DFT results

Task: estimate the r2SCAN result for rhombohedral Nb2W3Al [R-3m] (on the lattice of Nb2V3Al).
Answer: mean density of states in a window of roughly ±0.2 eV centred on EF 0.409 states/eV per atom, in-plane Drude plasma frequency 4.887 eV, ⟨ρλ⟩ (orientational average) 12.84 10⁻¹⁶ Ω m², basal-plane resistivity scaling figure of merit (ρ0λ) 11.97 10⁻¹⁶ Ω m² and ρ0λ along c 15.00 10⁻¹⁶ Ω m²

Q: What does HSE06 give for rhombohedral Na2PdO2 [R-3m]?
A: The mean density of states in a window of roughly ±0.2 eV centred on EF is 0.209 states/eV per atom.

Q: What does optB86b-vdW give for tetragonal BaAlAu2Zn [I-4m2]?
A: The mean density of states in a window of roughly ±0.2 eV centred on EF is 0.524 states/eV per atom.

Task: estimate the HSE06 result for tetragonal TbRu2B2 [I4/mmm] (on the lattice of TbFe2B2).
Answer: mean density of states in a window of roughly ±0.2 eV centred on EF 0.783 states/eV per atom, spin polarisation in the vicinity of the Fermi level -44.91 % and max. atomic spin moment ms 6.264 μ_B

Q: What does SCAN give for cubic K2HfRuO6 [Fm-3m] (on the lattice of K2NbRuO6)?
A: The mean density of states in a window of roughly ±0.2 eV centred on EF is 0.487 states/eV per atom.

Q: What does PBEsol give for hexagonal YZrZn6 [P-6m2]?
A: The mean density of states in a window of roughly ±0.2 eV centred on EF is 0.432 states/eV per atom, the single-crystal elastic constant C11 is 93.67 GPa, the single-crystal elastic constant C12 is 115.5 GPa, the single-crystal elastic constant C13 is 69.03 GPa, the single-crystal elastic constant C33 is 177.6 GPa and the single-crystal elastic constant C44 is 47.52 GPa.

Q: What does r2SCAN give for tetragonal CaCdGe [P4/nmm]?
A: The mean density of states in a window of roughly ±0.2 eV centred on EF is 0.163 states/eV per atom.

Task: estimate the r2SCAN result for cubic Ni2In [Fd-3m].
Answer: mean density of states in a window of roughly ±0.2 eV centred on EF 1.191 states/eV per atom

Task: estimate the r2SCAN result for monoclinic ordered MnS0.25Se0.75 [Cm] (on the lattice of Zn4SSe3).
Answer: mean density of states in a window of roughly ±0.2 eV centred on EF 0.185 states/eV per atom, spin polarisation in the vicinity of the Fermi level -59.79 % and max. atomic spin moment ms 4.423 μ_B

Task: estimate the vdW-DF-cx result for La2AuAg3 [Pmm2] (at 2 GPa).
Answer: mean density of states in a window of roughly ±0.2 eV centred on EF 0.893 states/eV per atom

Q: What does HSE06 give for CaRh2GeP [I4mm] (on the lattice of BaRh2GeP)?
A: The mean density of states in a window of roughly ±0.2 eV centred on EF is 0.273 states/eV per atom.

Q: What does HSEsol give for tetragonal IrNi2GaB [P4/mmm]?
A: The mean density of states in a window of roughly ±0.2 eV centred on EF is 0.355 states/eV per atom.

Task: estimate the PBEsol result for hexagonal Ge3C [P-6m2] (remark: doubtful).
Answer: mean density of states in a window of roughly ±0.2 eV centred on EF 0.240 states/eV per atom

Task: estimate the v2-sregTM result for tetragonal Au3AsTe4 [I-42m] (+0.75% biaxial strain in the (001) plane).
Answer: mean density of states in a window of roughly ±0.2 eV centred on EF 0.440 states/eV per atom

Q: What does LDA (VWN) give for cubic NbIr3 [Pm-3m] (+2.25% biaxial strain in the (001) plane, other dimensions held)?
A: The mean density of states in a window of roughly ±0.2 eV centred on EF is 0.441 states/eV per atom and the average vF is 5.694 10⁵ m/s.

Q: What does HSE06 give for orthorhombic CoIrGe2 [Pmn21] (remark: doubtful: it relaxed to a cell whose proportions differ from the given one's by over 8%)?
A: The mean density of states in a window of roughly ±0.2 eV centred on EF is 0.213 states/eV per atom.